Computed values

At the r²SCAN level, VMnRhIr (space group Pmmm) shows a states at Fermi level with spin-orbit coupling of 0.95 per eV per atom and a cohesive energy with spin-orbit coupling of 5.33 eV/atom.
At the r²SCAN level, La2Ag3Sn2 (space group C2/m) shows a states at Fermi level with spin-orbit coupling of 0.55 per eV per atom.
At the r²SCAN level, neptunium beryllium aluminum silicide (Np2Be4AlSi3) (space group P-4m2) shows a states at Fermi level with spin-orbit coupling of 0.33 per eV per atom.
According to r2SCAN+rVV10, lanthanum rhodium telluride (La4RhTe3) (space group P2/c) has a states at Fermi level with spin-orbit coupling of 0.58 per eV per atom.
At the r²SCAN level, scandium titanium tin carbide (ScTi2SnC) (space group P4/mmm) shows a states at Fermi level with spin-orbit coupling of 0.60 per eV per atom.
At the r²SCAN level, Sc6IrIn5 (space group Immm) shows a states at Fermi level with spin-orbit coupling of 0.63 per eV per atom.
At the r2SCAN+rVV10 level, Sn3SbAs2 (space group Fmm2) shows a states at Fermi level with spin-orbit coupling of 0.29 per eV per atom.
According to r²SCAN, Zr3CoNiPtAl3 (space group P-6) has a states at Fermi level with spin-orbit coupling of 0.44 per eV per atom and a cohesive energy with spin-orbit coupling of 5.45 eV/atom.
At the r²SCAN level, La5Rh2Au5 (space group C2/m) shows a states at Fermi level with spin-orbit coupling of 0.58 per eV per atom.
At the r²SCAN level, ScCu2Au (space group I4/mmm) shows a states at Fermi level with spin-orbit coupling of 0.36 per eV per atom.
At the r²SCAN level, rubidium neptunium iridium oxide (Rb2NpIr3O12) (space group R-3m) shows a states at Fermi level with spin-orbit coupling of 0.40 per eV per atom.
According to r²SCAN, Ca2Ir4Ge3As (space group P-4m2) has a states at Fermi level with spin-orbit coupling of 0.39 per eV per atom.
At the r²SCAN level, titanium iridium phosphide (TiIrP) (space group P21/m) shows a states at Fermi level with spin-orbit coupling of 0.35 per eV per atom and a cohesive energy with spin-orbit coupling of 5.90 eV/atom.
At the r²SCAN level, intermetallic CaMg14Sn (space group Amm2) shows a states at Fermi level with spin-orbit coupling of 0.42 per eV per atom.
According to r²SCAN, intermetallic ScAgSn (space group P-62m) has a states at Fermi level with spin-orbit coupling of 0.18 per eV per atom.
At the r²SCAN level, nickel aluminum antimonide (Ni12Al3Sb) (space group P4/mmm) shows a states at Fermi level with spin-orbit coupling of 0.53 per eV per atom.
According to r²SCAN, lutetium telluride (Lu7Te) (space group Cmcm) has a states at Fermi level with spin-orbit coupling of 1.02 per eV per atom.
According to r²SCAN, TlAg2F6 (space group P21/c) has a states at Fermi level with spin-orbit coupling of 0.23 per eV per atom.
At the r²SCAN level, intermetallic CaAl2Sn2 (space group P-3m1) shows a states at Fermi level with spin-orbit coupling of 0.15 per eV per atom.
According to r2SCAN+rVV10, intermetallic Ba7Al4Bi9 (space group Pmmn) has a states at Fermi level with spin-orbit coupling of 0.04 per eV per atom.
According to r²SCAN, strontium palladium tin phosphide (SrPd2SnP) (space group P4/nmm) has a states at Fermi level with spin-orbit coupling of 0.47 per eV per atom.
At the r²SCAN level, Sc2NiPt (space group Fm-3m) shows a states at Fermi level with spin-orbit coupling of 0.60 per eV per atom and a cohesive energy with spin-orbit coupling of 5.33 eV/atom.
At the r²SCAN level, Y2Pt3AlSi4 (space group P-4m2) shows a states at Fermi level with spin-orbit coupling of 0.26 per eV per atom and a cohesive energy with spin-orbit coupling of 5.64 eV/atom.
According to r2SCAN+rVV10, copper platinum telluride (Cu2PtTe6) (space group P-31m) has a states at Fermi level with spin-orbit coupling of 0.40 per eV per atom.
According to r²SCAN, Ta2SiC (space group P63/mmc) has a states at Fermi level with spin-orbit coupling of 0.28 per eV per atom and a cohesive energy with spin-orbit coupling of 7.39 eV/atom.
According to r²SCAN, vanadium iridium nitride (V2IrN) (space group R3m) has a states at Fermi level with spin-orbit coupling of 0.74 per eV per atom and a cohesive energy with spin-orbit coupling of 6.04 eV/atom.
According to r²SCAN, Sr2Rh4Sb3 (space group Cmce) has a states at Fermi level with spin-orbit coupling of 0.62 per eV per atom.
At the r²SCAN level, Zr5ZnSb9 (space group P4/n) shows a states at Fermi level with spin-orbit coupling of 0.30 per eV per atom.
According to r²SCAN, intermetallic Ir6ZnGa5 (space group Immm) has a states at Fermi level with spin-orbit coupling of 0.12 per eV per atom.
According to r²SCAN, Y3Mg3IrCuAg (space group P-6) has a states at Fermi level with spin-orbit coupling of 0.84 per eV per atom.
According to r²SCAN, intermetallic Mg6AuGa2 (space group P-62m) has a states at Fermi level with spin-orbit coupling of 0.36 per eV per atom.
At the r²SCAN level, intermetallic Hf6Zn5In (space group Immm) shows a states at Fermi level with spin-orbit coupling of 0.51 per eV per atom.